First-principles data

Ca2Rh4GeSb3 in P-4m2 by DFT-r2SCAN -> Rh 4d electron count per atom (filled states) 8.6, occupied Rh 4d band center relative to the Fermi level -2.75 eV, Ge 4s electron count per atom (filled states) 1.5, occupied Ge 4s band center relative to the Fermi level -8.95 eV, Ge 4p electron count per atom (filled states) 2.9, occupied Ge 4p band center relative to the Fermi level -3.47 eV
SrAu2S4O16 in C2/m, no. 12 by DFT-r2SCAN -> Bader partial charge averaged over Sr sites 1.78 e, Bader partial charge averaged over Au sites 1.31 e, Bader partial charge averaged over S sites 4.05 e, Bader partial charge averaged over O sites -1.29 e
CaLiCs2Br5 in Cmc2_1, no. 36 by r2SCAN+rVV10 -> Cs 5p electron count per atom (filled states) 6.0, centre of gravity of the occupied Cs 5p states with respect to the top of the valence band -6.39 eV, Br 4p electron count per atom (filled states) 5.8, centre of gravity of the occupied Br 4p states with respect to the top of the valence band -1.05 eV
CuRuSc4 in P4/mmm, no. 123 by DFT-r2SCAN -> optical dielectric constant (real part, 633 nm) -2.6, Im(ε) at 633 nm 13
TlNaKCl3 in P2_1/m, no. 11 by r2SCAN+rVV10 -> zz component of the K electric-field-gradient tensor in its principal axis system 0.53 ×10²¹ V/m², (Vxx − Vyy)/Vzz at the K site 0.55, size of the K NMR quadrupolar coupling CQ 0.774 MHz, frequency of the uppermost K NQR line 0.406 MHz, zz component of the Na electric-field-gradient tensor in its principal axis system 0.87 ×10²¹ V/m², (Vxx − Vyy)/Vzz at the Na site 0.81
La3Cu2Zn2Si4 in Immm by DFT-r2SCAN -> shear modulus 62.9 GPa, Young's modulus of elasticity 153 GPa, Poisson ratio 0.22, density ρ 5.96 g/cc, bulk modulus 90.4 GPa, universal anisotropic index 0.19
Mn3P4 in C2/m, no. 12 by DFT-r2SCAN -> net spin moment 0.00 μB/atom
C32H22F2N6NiS4 in P-1, no. 2 by r2SCAN+rVV10 -> n-type DOS effective mass 9.9 mₑ, effective density of states in the conduction band at room temperature 7.8e+20 per cm³, energy separation to the next conduction band 0.04 eV, mh* (DOS) 16 mₑ, effective density of states for holes at room temperature 1.6e+21 per cm³, energy offset between the first and second valence bands 0.15 eV
Ga3V2 in P4/m, no. 83 by DFT-r2SCAN -> net spin moment 0.00 μB/atom
KCu4MgV3O13 in P21/m by r2SCAN+U -> energy above hull (E_hull) 3 meV/atom, density ρ 4.25 g/cc
Cs2PdN4O12 in P2_1/c, no. 14 by DFT-r2SCAN -> energy above hull (E_hull) 0.0 meV/atom, cohesive energy of the solid 3.82 eV per atom, density ρ 3.10 g/cc
TaTi3C2N2 in R-3m, no. 166 by DFT-r2SCAN -> Ti 3d electron count per atom (filled states) 2.5, occupied Ti 3d band center relative to the Fermi level -3.95 eV, Ta 5d electron count per atom (filled states) 3.3, occupied Ta 5d band center relative to the Fermi level -4.49 eV, C 2p electron count per atom (filled states) 3.4, occupied C 2p band center relative to the Fermi level -4.38 eV
Sr3AlO in Pm-3m by r2SCAN+rVV10 -> mean Bader basin volume V_Bader of Sr 21.3 Å3, mean Bader basin volume V_Bader of Al 55.6 Å3, mean Bader basin volume V_Bader of O 17.0 Å3
SnPd6Li5 in Cmmm, no. 65 by DFT-r2SCAN -> zz component of the Sn electric-field-gradient tensor in its principal axis system -0.63 ×10²¹ V/m², (Vxx − Vyy)/Vzz at the Sn site 0.93
Sn2AuCuSc2 in Pm, no. 6 by DFT-r2SCAN -> NN Cu–Sn separation 2.66 Å, NN Sc–Cu separation 2.69 Å, NN Sc–Au separation 2.75 Å, NN Au–Sn separation 2.76 Å
CsCl-type PdMg by DFT-r2SCAN -> Pd 4d electron count per atom (filled states) 9.7, occupied Pd 4d band center relative to the Fermi level -3.26 eV